First-principles data

## VN (P6̄m2), iron diffusing by the vacancy mechanism, substitutional on the V site, paired with a V vacancy, chemical potentials limited by the elemental phases or spontaneous vacancy formation, competing compounds neglected
RPBE on r²SCAN geometries results
remark: the same calculation in r2SCAN missed its lab check; diffusion in real samples may be far faster
activation energy of diffusion with equilibrium vacancies (V-rich): 6.16 eV
activation energy of diffusion with equilibrium vacancies (N-rich): 4.22 eV

## OsAl (Pm3̄m), titanium diffusing by the vacancy mechanism, Al sublattice, paired with V_Al, rich limits at the elemental references or the onset of spontaneous vacancy formation, other compounds not considered
optB86b-vdW on r²SCAN geometries results
remark: the same calculation in r2SCAN missed its lab check; diffusion in real samples may be far faster
activation energy of diffusion with equilibrium vacancies (Os-rich): 6.44 eV
activation energy of diffusion with equilibrium vacancies (Al-rich): 7.18 eV

## RhSi (Pnma), calcium diffusing by the vacancy mechanism, substitutional on the Si site, paired with a Si vacancy, b < a < c setting, chemical potentials limited by the elemental phases or spontaneous vacancy formation, competing compounds neglected
RPBE on r²SCAN geometries results
remark: the same calculation in r2SCAN missed its lab check; an upper bound; diffusion in real samples may be far faster
activation energy of diffusion with equilibrium vacancies (Rh-rich): 1.87 eV
activation energy of diffusion with equilibrium vacancies (Si-rich): 3.45 eV

## NbC (Fm3̄m), beryllium diffusing by the vacancy mechanism, C sublattice, paired with V_C, rich limits at the elemental references or the onset of spontaneous vacancy formation, other compounds not considered
optB86b-vdW on r²SCAN geometries results
remark: the same calculation in r2SCAN missed its lab check; sensitive to the numerical settings; diffusion in real samples may be far faster
activation energy of diffusion with equilibrium vacancies (Nb-rich): 2.47 eV
activation energy of diffusion with equilibrium vacancies (C-rich): 2.60 eV